Crystal, Case, Functional, Remark, n-type SBH (polarization away from the interface) [eV], Conduction-band offset from the electrode Fermi level (P toward the interface) [eV], φBp at the interface where P points from the electrode into the film [eV], Hole Schottky barrier height with polarization pointing toward the interface [eV]
shorted FeCAP made of (111)-oriented Pca21 ZrO2 and Ru(0001) electrodes, "6 cation planes thick, hcp Ru strained to fit the film, abrupt single-domain model, polarization counted from cubic fluorite, with 1/2 O removed for each outermost cation at its top interface, polarized toward the top interface", r2SCAN+rVV10, the same calculation in HSE06 missed its lab check, 1.56, 1.42, 2.83, 2.96